Computed values

[HSE06 on r²SCAN geometries] amorphous Ga-Zn oxide (Ga:Zn = 1:5), Zn atom (bonded to 4 O; 3.87 Å from the defect) at interstitial H (charge -1; as a hydroxyl; nearest metals Zn at 2.4 Å, Zn at 2.4 Å, Zn at 2.4 Å, Ga at 2.9 Å and Zn at 2.9 Å) (remark: such values missed their lab check; a learned potential made the glass; metals trap two of the electrons, and in HSE06 such forms are almost never as stable as charge +1): ⁶⁷Zn quadrupolar coupling constant C_Q = 39.9 MHz
[optB88-vdW//rev-vdW-DF2] H atom transfer from adsorbed SiHCH₃ to the Si-terminated CoSi₂(111) surface, leaving SiCH₃* (remark: the same calculation in rev-vdW-DF2 missed its lab check; the barrier may be too low, as DFT didn't follow the whole path): activation energy from the adsorbed reactant = 0.84 eV
[HISS] V_In–3H complex near the a-Al₂O₃/bixbyite In₂O₃(001) interface, 3.7 Å away from interface 1, within the bixbyite In₂O₃ (remark: one site in one model; shallow levels aren't counted): lowest-energy charge state when the Fermi level lies at the valence band edge of bixbyite In₂O₃ = 1 e, energetically favored defect charge for a Fermi energy at the bottom of the bixbyite In₂O₃ conduction band = 0.00 e
[PBE0-D3(BJ)/SMD//B3LYP-D4] H₂O₂-induced oxidation in water of the In–N linkage in an In(OH)₂(H₂O)–NH₂ cluster representing InN, 3 more waters included explicitly, 1 mol dm⁻³ etchant, oxidation proceeds stepwise (remark: this method missed its lab check; includes the metal's uptake of water; the metal may hold too few waters): ΔG of the reactant complex vs. separated reactants (25 °C) = -9.8 kJ mol⁻¹, activation free energy from the separated reactants to the first transition state (In–O bond formation) at 25 °C = 29.0 kJ mol⁻¹, G(intermediate) − G(separated reactants) at 25 °C (bond intact, new non-aqua ligand on the metal) = -2.2 kJ mol⁻¹, Gibbs energy of the second transition state relative to the separated reactants (In-O forms, N-O forms, In-N breaks and O-O breaks, 25 °C) = 131.5 kJ/mol, Gibbs free energy of the product complex relative to the separated reactants at 25 °C = -87.1 kJ mol⁻¹
[PBE0-D3(BJ)/SMD//B3LYP-D4] aqueous cleavage of the Si-O bond of Si(OH)2-O in the ring Si(OH)2O(Si(OH)2O)2 (a cluster model of strained SiO2) by F⁻, microsolvated by 3 extra waters, 1 mol/L etchant, associative route (remark: this method missed its lab check; the change with temperature is unreliable): log10 of the Eyring rate constant per bond (s⁻¹) at 80 °C and 1 M etchant = 3.9
[PBE0-D3(BJ)] the gas-phase reaction RuCpEt(CO)2 → RuCp(CO)2 + Et: R(Ru-C_LG) in the reactant, LG = leaving group = 2.145 angstrom, total Wiberg-Mayer bond order to the leaving ligand = 0.70, relaxed bond stiffness (inverse compliance) of the bond being cleaved = 186 N/m, total Bader charge of the departing ligand in the reactant complex = -0.19 e, non-ZPE-corrected dissociation energy to fragments in their unrelaxed geometries = 263 kJ mol⁻¹
[PBEsol] otherwise H-terminated Si(001)-2×1, band of the scissor of AsH2 bonded to Ge (one mode per cell) at the reacting site after the step AsH3(g) → AsH2* + H* (at the two atoms of one dimer (bare Ge and bare Ge)), computational cell 2.4 nm² in area (remark: not checked against measurements; the product may have lower forms): IR band intensity per simulation cell (electric field along the surface normal) = 0.2 km/mol
[HSE06] beta-Ga₂O₃, oxygen-site vacancy (VO), lowest-energy configuration for each charge state (remark: its two charges lie on unlike sites or axes; not checked against measurements): (+2/0) charge transition level above the VBM at -1.5% hydrostatic volume change = 2.704 eV, (+2/0) charge transition level above the VBM at +1.5% hydrostatic volume change = 2.837 eV, thermodynamic transition level ε(+2/0) relative to the valence band maximum under -2% biaxial strain in the (001) plane = 2.667 eV, thermodynamic transition level ε(+2/0) relative to the valence band maximum under +2% biaxial strain in the (001) plane = 2.809 eV, ε(+2/0) − E_VBM under [100] uniaxial stress at -1% strain = 2.798 eV, ε(+2/0) − E_VBM under [100] uniaxial stress at +1% strain = 2.742 eV
[PBE0-D3(BJ)//ωB97X-D3(BJ)] PbF₂⁻ formation by electron attachment to gas-phase PbF₃ with loss of a neutral fluorine atom (remark: not checked against measurements): thermochemical reaction threshold ΔE(0 K) = 0.18 eV
[rev-vdW-DF2] reaction Ti(N(CH3)2)2(NH2)(Cp)* → Ti(N(CH3)2)(NH2)(Cp)* + N(CH3)2* on N/Ti-terminated TiN(100) (remark: this method puts whole depositions too far uphill): energy of reaction with all species adsorbed separately = -0.59 eV
[PBEsol + defect scattering theory] Al2Ca (space group Fd-3m), interstitial Ca, having pushed one Al off its site (remark: not checked against measurements; less reliable, as a host atom has left its site): residual resistivity per atomic percent in the dilute limit = 24.9 μΩ cm per at.%
[r²SCAN-D4//PBE0-D3(BJ)] gas-phase reaction S(OMe)2 → SH(OMe) + HCHO (remark: not checked against measurements): enthalpy of activation at 298 K (one step) = 294.0 kJ mol⁻¹
[r2SCAN] a-Ga-Zn-O (cation ratio Ga:Zn = 2:1), Zn atom (with a share of the trapped electrons; neighbours O at 1.94 and 2.04 Å; nearest metal Zn at 2.33 Å; 2.61 Å from the defect) at interstitial H (charge -1; as a hydroxyl; nearest metals Zn at 2.4 Å, Zn at 2.5 Å, Zn at 2.6 Å, Zn at 2.8 Å and Ga at 2.8 Å) (remark: such values missed their lab check; a learned potential made the glass; metals trap two of the electrons, and in HSE06 such forms are almost never as stable as charge +1; includes a lasting rearrangement of the glass): ⁶⁷Zn quadrupolar coupling constant C_Q = 42.3 MHz, electric field gradient asymmetry parameter = 0.56
[r²SCAN on r²SCAN+rVV10 geometries] substrate-free ZrO₂ film 3 cation layers thick, cut parallel to the (100) plane of the antipolar Pbca crystal, indexing cell: 10.1 × 5.3 × 5.1 Å, adsorbates: none (remark: not checked against measurements): parent-crystal ΔE vs. bulk monoclinic (P21/c) = 39.8 meV per cation
[r²SCAN+rVV10] RuCp2 adsorbed on 4H-SiC(0001), with one OH on each top Si atom, molecular adsorption, coverage 1.02 nm⁻² (remark: an idealized termination): slab deformation energy = 0.02 eV, deformation energy of the adsorbate = 0.00 eV, interaction energy between the distorted adsorbate and distorted surface = -0.56 eV, non-local dispersion part of the adsorption energy = -0.40 eV
[r²SCAN with semicore states] amorphous InGaZnO₄ with a low mass density of 5.24 g cm⁻³, O atom (bonded to 1 In and 2 Ga at 1.85 to 2.17 Å), quenched structure 5, no defects (remark: such values missed their lab check; a learned potential made the glass): C_Q(¹⁷O) = 4.07 MHz